{"formula": "OH-terminated wz-CoO(0001), 5.7 bridge-bonded OH per nm², a model for cobalt's native oxide", "case": "full inhibitor layer of bis(dimethylamino)dimethylsilane (bound by SiMe2(NMe2)2 + H* → SiC4H12N* + C2H7N), 2.8 molecules per nm² in a 1.40 nm² surface cell", "xc": "r2SCAN+rVV10", "remark": "this form may be reached only by further steps", "largest gap diameter with the least tightly bound molecule missing [Å]": 3.9, "fractional surface coverage by the molecules' van der Waals spheres": 0.99, "diameter of the largest gap in the layer [Å]": 0.4, "mean z_top of the molecules above the surface [Å]": 4.3}
{"formula": "bare (010) surface plane of NiSi (Pnma indexing, shortest cell edge along b)", "case": "reaction [C6H5N]H* + Hf(NMe2)4 → [C6H5N]Hf(NMe2)3* + HNMe2 (Hf(NMe2)4 = tetrakis(dimethylamido)hafnium) at a full inhibitor layer of aniline (bound by aniline → C6H6N* + H*; 2.7 per nm²), surface cell area 1.13 nm², p = 10 Pa", "xc": "transition-state theory on r2SCAN+rVV10", "remark": "not checked against measurements; an unconfirmed saddle; other bonds change too; the slab has a lower form; with estimated vibrations", "log₁₀ of the net reaction rate per surface site (s⁻¹) at 150 °C, side reactions ignored": -11.1, "log₁₀ of the net reaction rate per surface site (s⁻¹) at 250 °C, side reactions ignored": -10.3, "log₁₀ of the net reaction rate per surface site (s⁻¹) at 350 °C, side reactions ignored": -9.8}
{"formula": "amorphous HfO2 with 6.7 OH/nm²", "case": "(cyclopentadienyl)indium adsorbed on a full inhibitor layer of (dimethylamino)trimethylsilane (bound by SiMe3(NMe2) + H* → SiC3H9* + C2H7N; 2.5 per nm²), less one molecule per cell,, surface cell area 1.19 nm², p = 10 Pa", "xc": "transition-state theory on r2SCAN+rVV10", "remark": "not checked against measurements; one patch of a glass that a learned potential made; with estimated vibrations", "log10 of the equilibrium fractional coverage by the intact molecule at 250 °C, ignoring reactions": -5.8}
{"formula": "bare Ru(0001)", "case": "reaction Ru(cymene)(chd) → C16H21Ru* + H* (by C-H scission; Ru(cymene)(chd) = (1,3-cyclohexadiene)(p-cymene)ruthenium) at a full inhibitor layer of bis(dimethylamino)dimethylsilane (bound by SiMe2(NMe2)2 → SiC6H17N2* + ½ H2; 1.9 per nm²), less one molecule per cell,, 1.57 nm² cell, gas at 10 Pa", "xc": "transition-state theory on r2SCAN+rVV10", "remark": "not checked against measurements; a spectator ligand has slipped on or left its metal; assumes that the H is carried off; from a constrained structure, not a true saddle; the top may be a constrained point on the way into the layer; with estimated vibrations", "log₁₀ of the net reaction rate per surface site (s⁻¹) at 150 °C, side reactions ignored": 3.5, "log₁₀ of the net reaction rate per surface site (s⁻¹) at 250 °C, side reactions ignored": 3.1, "log₁₀ of the net reaction rate per surface site (s⁻¹) at 350 °C, side reactions ignored": 2.3}
{"formula": "clean Cu(111) surface", "case": "reaction [CH3O3S]* + Hf(NMe2)4 → NMe2* + [CH3O3S]Hf(NMe2)3* (Hf(NMe2)4 = tetrakis(dimethylamido)hafnium) at a full inhibitor layer of methanesulfonic acid (bound by MeSO3H → CH3SO3* + ½ H2; 5.4 per nm²), surface cell area 1.48 nm², p = 10 Pa", "xc": "transition-state theory on rev-vdW-DF2//r2SCAN+rVV10", "remark": "not checked against measurements; a lower path may exist; an inhibitor lifts off the surface, over an unknown barrier; from a constrained structure, not a true saddle; includes a rearrangement of the surface; other bonds change too; the reference layer relaxed to a lower form; the top may be a constrained point on the way into the layer; with estimated vibrations", "log10 of the first-order rate constant for reaction of the adsorbed species, in s⁻¹, at 250 °C": 2.2}
{"formula": "disordered RuO2 layer on Ru(0001), with 3.8 OH per nm² (a model of ruthenium's native oxide)", "case": "reaction [C4H9S]* + MoCl5 → Cl* + [C4H9S]MoCl4 at a full inhibitor layer of butanethiol (bound by BuSH + OH* → C4H9S* + H2O; 3.8 per nm²), 1.57 nm² cell, gas at 10 Pa", "xc": "transition-state theory on r2SCAN+rVV10", "remark": "not checked against measurements; an unconfirmed saddle; one patch of a glass that a learned potential made; with estimated vibrations", "log10 of the probability of reaction per gas-surface collision at 400 °C": -0.7}
{"formula": "amorphous Al2O3 with 7.2 OH/nm²", "case": "MoO2Cl2 adsorbed on a full inhibitor layer of trimethoxy(phenyl)silane (bound by SiPh(OMe)3 + H* → SiC8H11O2* + CH4O; 1.8 per nm²), less one molecule per cell,, 1.11 nm² surface unit cell", "xc": "r2SCAN+rVV10", "remark": "not checked against measurements; includes a rearrangement of the surface; one patch of a glass that a learned potential made; the slab has a lower form", "energy of molecular adsorption, with negative values meaning bound [eV]": -1.41}
{"formula": "H-covered Si0.5Ge0.5(100)-(2×1) in which both atoms of every dimer carry one H each", "case": "reaction Si-H* + MoCl5 → Si-MoCl4* + HCl, 1.22 nm² surface unit cell", "xc": "r2SCAN+rVV10", "remark": "not checked against measurements; one random arrangement of the alloy", "final-state energy with products adsorbed, relative to reactants at infinite separation [eV]": -0.59, "reaction energy including product desorption, relative to the separated reactants [eV]": -0.38, "energy required to desorb the gaseous product [eV]": 0.21}
{"formula": "amorphous Si3N4 with 4.3 NH2 and 4.3 NH per nm², carrying the product of N-H* + Ru(dmpd)2 → N-Ru(dmpd)* + Hdmpd", "case": "H2 adsorbed, 1.16 nm² cell, gas at 10 Pa", "xc": "transition-state theory on rev-vdW-DF2//r2SCAN+rVV10", "remark": "not checked against measurements; one patch of a glass that a learned potential made; the precursor's own reaction is doubtful; the slab has a lower form", "log10 of the equilibrium fractional coverage by the intact molecule at 250 °C, ignoring reactions": -10.5}
{"formula": "bare W(110)", "case": "H2 adsorbed on a full inhibitor layer of CF3COOH (bound by CF3COOH → C2OF3* + O* + ½ H2; 3.4 per nm²), 1.48 nm² cell, gas at 10 Pa", "xc": "transition-state theory on r2SCAN+rVV10", "remark": "this method missed its lab check on layers' densities and losses", "log10 of the equilibrium fractional coverage by the intact molecule at 250 °C, ignoring reactions": -9.6}
{"formula": "bare TiC(100) slab", "case": "RuO4 adsorbed, surface cell area 1.21 nm², p = 10 Pa", "xc": "transition-state theory on r2SCAN+rVV10", "remark": "not checked against measurements; a structure isn't fully relaxed", "log10 of the equilibrium fractional coverage by the intact molecule at 250 °C, ignoring reactions": 0.0}
{"formula": "(0001) face of 4H-SiC with a single hydrogen atom on every outermost silicon", "case": "reaction Si-H* + MoF6 → Si-MoF5* + HF, 0.98 nm² surface unit cell", "xc": "rev-vdW-DF2//r2SCAN+rVV10", "remark": "r2SCAN+rVV10 missed its lab check on barriers; its electronic state is in doubt; on the hexagonally stacked one of this polytype's two terraces", "E_TS − E(separated reactants) [eV]": 2.28}
{"formula": "a-MoO3 with 4.1 OH/nm² (Mo native oxide model)", "case": "MoCl5 adsorbed on a full inhibitor layer of butylphosphonic acid (bound by BuPO3H2 + OH* → PC4H10O3* + H2O; 3.4 per nm²), less one molecule per cell,, 1.46 nm² surface unit cell", "xc": "transition-state theory on HSE06-D3(BJ)//r2SCAN+rVV10", "remark": "not checked against measurements; one patch of a glass that a learned potential made; the reference layer relaxed to a lower form; with estimated vibrations", "Arrhenius E_a for molecular desorption at 400 °C [eV]": 1.03, "log10 of the molecular desorption rate constant in s⁻¹ at 250 °C": 7.4, "log10 of the molecular desorption rate constant in s⁻¹ at 400 °C": 9.7, "log10 of the molecular desorption rate constant in s⁻¹ at 550 °C": 11.0}
{"formula": "a-WO3 surface (4.1 OH nm⁻²) representing the native oxide of tungsten", "case": "reaction MoCl5 → MoCl4* + Cl* at a full inhibitor layer of acetic acid (bound by AcOH + OH* → C2H3O2* + H2O; 3.4 per nm²), less one molecule per cell,, surface cell area 1.46 nm², p = 10 Pa", "xc": "transition-state theory on rev-vdW-DF2//r2SCAN+rVV10", "remark": "not checked against measurements; a higher saddle may lie on the way; an unconfirmed saddle; one patch of a glass that a learned potential made; with estimated vibrations", "Arrhenius activation energy E_a with the adsorbed state as initial state, T = 400 °C [eV]": 0.59, "log10 of the first-order rate constant for reaction of the adsorbed species, in s⁻¹, at 400 °C": 8.1, "log k_b (base 10, backward reaction, s⁻¹) at 400 °C": 7.0, "log10 of the gross forward rate per site in s⁻¹ at 400 °C, not corrected for the reverse reaction": 1.2}
{"formula": "amorphous SiO2 with 4.1 OH per nm²", "case": "reaction O-H* + CoCp(CO)2 → O-Co(CO)2* + CpH (CoCp(CO)2 = dicarbonyl(cyclopentadienyl)cobalt) at a full inhibitor layer of acetic acid (bound by AcOH + OH* → C2H3O2* + H2O; 3.4 per nm²), 1.45 nm² cell", "xc": "HSE06-D3(BJ)//r2SCAN+rVV10", "remark": "not checked against measurements; one patch of a glass that a learned potential made; the slab has a lower form", "final-state energy with products adsorbed, relative to reactants at infinite separation [eV]": 1.72, "reaction energy including product desorption, relative to the separated reactants [eV]": 1.41}
{"formula": "bare TiN(100) slab", "case": "reaction 4 PC8H18O3* → P2C16H34O5* + PC8H19O3* + PC8H17O3* + H2O* at a full inhibitor layer of octylphosphonic acid (bound by OctPO3H2 → PC8H18O3* + ½ H2; 5.0 per nm²), 1.78 nm² surface unit cell", "xc": "transition-state theory on r2SCAN+rVV10", "remark": "this method missed its lab check on layers' densities and losses; a higher saddle may lie on the way; other bonds change too; the products may lie far above their lowest places; the saddle may be that of another motion; with estimated vibrations", "log k_b (base 10, backward reaction, s⁻¹) at 250 °C": 6.1}
{"formula": "amorphous Ta2O5 substrate (OH density 4.7/nm²) after the Mo(NtBu)2(NMe2)2 precursor chemisorbs on O-H* and loses one amido ligand as dimethylamine to leave O-Mo(NtBu)2(NMe2)*", "case": "reaction Mo(NtBu)2(NMe2)* + H2 → MoH(NtBu)2* + HNMe2, surface cell area 1.27 nm², p = 10 Pa", "xc": "transition-state theory on optB88-vdW//r2SCAN+rVV10", "remark": "not checked against measurements; one patch of a glass that a learned potential made; the reference surface relaxed to a lower form; the slab has a lower form", "log₁₀ of the net reaction rate per surface site (s⁻¹) at 150 °C, side reactions ignored": -10.9, "log₁₀ of the net reaction rate per surface site (s⁻¹) at 250 °C, side reactions ignored": -8.3, "log₁₀ of the net reaction rate per surface site (s⁻¹) at 350 °C, side reactions ignored": -6.6, "log₁₀ of the net reaction rate per surface site (s⁻¹) at 450 °C, side reactions ignored": -5.4}
{"formula": "bare Pt(111)", "case": "reaction HfCl4 → HfCl3* + Cl* at a full inhibitor layer of pyridine (bound by pyridine → C5H4N* + ½ H2; 4.2 per nm²), less one molecule per cell,, 1.67 nm² cell, gas at 10 Pa", "xc": "transition-state theory on rev-vdW-DF2//r2SCAN+rVV10", "remark": "not checked against measurements; from a constrained structure, not a true saddle; the inhibitors move aside, over an unknown barrier; the product can fall back, so it assumes a further step that takes 1 s; the top may be a constrained point on the way into the layer; with estimated vibrations", "log₁₀ of the net reaction rate per surface site (s⁻¹) at 150 °C, side reactions ignored": -1.1, "log₁₀ of the net reaction rate per surface site (s⁻¹) at 250 °C, side reactions ignored": -3.3, "log₁₀ of the net reaction rate per surface site (s⁻¹) at 350 °C, side reactions ignored": -4.7}
{"formula": "clean Mo(110) surface", "case": "reaction MoF6 → MoF5* + F* at a full inhibitor layer of 3-hexyne (bound by hexyne → C6H9* + ½ H2; 3.3 per nm²), 1.54 nm² surface unit cell", "xc": "r2SCAN+rVV10", "shorter reacting Mo-F distance at the transition state [Å]": 2.05, "longer reacting Mo-F distance at the transition state [Å]": 2.57, "reacting Mo-Mo distance at the TS [Å]": 4.20}
{"formula": "θ-TaN(0001), with a full layer of NH in the places of the next N", "case": "reaction N-H* + MoO2Cl2 → N-MoO2Cl* + HCl, 0.89 nm² cell, gas at 10 Pa", "xc": "transition-state theory on optB88-vdW//r2SCAN+rVV10", "remark": "r2SCAN+rVV10 missed its lab check on sticking probabilities; a structure isn't fully relaxed; crowded by its periodic images; its electronic state is in doubt; the adsorbed molecule is an ion; with estimated vibrations", "log₁₀ of the net reaction rate per surface site (s⁻¹) at 150 °C, side reactions ignored": -3.0, "log₁₀ of the net reaction rate per surface site (s⁻¹) at 250 °C, side reactions ignored": -2.5, "log₁₀ of the net reaction rate per surface site (s⁻¹) at 350 °C, side reactions ignored": -2.2, "log₁₀ of the net reaction rate per surface site (s⁻¹) at 450 °C, side reactions ignored": -1.9}
{"formula": "bare C54-TiSi2(001)", "case": "MoO2Cl2 adsorbed on a full inhibitor layer of butylphosphonic acid (bound by BuPO3H2 → PC4H10O3* + H*; 3.8 per nm²), less one molecule per cell,, 1.57 nm² cell", "xc": "transition-state theory on rev-vdW-DF2//r2SCAN+rVV10", "remark": "not checked against measurements; the slab has a lower form; with estimated vibrations", "Arrhenius E_a for molecular desorption at 400 °C [eV]": 1.21, "log10 of the molecular desorption rate constant in s⁻¹ at 250 °C": 6.2, "log10 of the molecular desorption rate constant in s⁻¹ at 400 °C": 8.9, "log10 of the molecular desorption rate constant in s⁻¹ at 550 °C": 10.5}
{"formula": "bare NiAl(110) slab", "case": "reaction MoOCl4 → MoCl4* + O*, 0.92 nm² surface unit cell", "xc": "rev-vdW-DF2//r2SCAN+rVV10", "remark": "r2SCAN+rVV10 missed its lab check on barriers; a higher saddle may lie on the way", "barrier height measured from the adsorbed state [eV]": 0.48, "E_TS − E(separated reactants) [eV]": -2.29}
{"formula": "wurtzite ZnO(0001) surface hydroxylated with 5.6 OH/nm² at bridging sites", "case": "reaction MoCl5 → MoCl4* + Cl* at a full inhibitor layer of aniline (bound by aniline + OH* → C6H6N* + H2O; 4.9 per nm²), 1.44 nm² surface unit cell", "xc": "optB88-vdW//r2SCAN+rVV10", "remark": "not checked against measurements; a structure isn't fully relaxed; from a constrained structure, not a true saddle; the polar slab has an unscreened field", "E_TS − E(separated reactants) [eV]": 6.10, "inhibitor-induced shift in transition-state energy (inhibited minus uninhibited surface, each at its best site) [eV]": 10.08}
{"formula": "Ge(100)-(2×1) with two H per dimer, one on each dimer atom", "case": "reaction Mo(CO)6 → Mo(CO)5* + CO, surface cell area 1.28 nm², p = 10 Pa", "xc": "transition-state theory on optB88-vdW//r2SCAN+rVV10", "remark": "r2SCAN+rVV10 missed its lab check on sticking probabilities", "log₁₀ of the net reaction rate per surface site (s⁻¹) at 150 °C, side reactions ignored": -8.9, "log₁₀ of the net reaction rate per surface site (s⁻¹) at 250 °C, side reactions ignored": -7.1, "log₁₀ of the net reaction rate per surface site (s⁻¹) at 350 °C, side reactions ignored": -5.8, "log₁₀ of the net reaction rate per surface site (s⁻¹) at 450 °C, side reactions ignored": -4.8}